Computed values

A native O interstitial paired with a Zr atom occupying a Hf lattice site in ferroelectric orthorhombic HfO2 (charge -1, spin 1/2, about C1 symmetry, nucleus: Hf with 8 O at 2.06 to 2.48 Å, 2.1 Å from the atom with the most spin) was studied in r²SCAN on HSE06 geometries (remark: this charge is never the stable one; the electron may be partly the host's own; the isotropic part lacks core polarization), where its A_iso(¹⁷⁷Hf) equals -23.7 MHz and its axial part (A∥ − A_iso)/2 of the ¹⁷⁷Hf hyperfine tensor equals 0.93 MHz.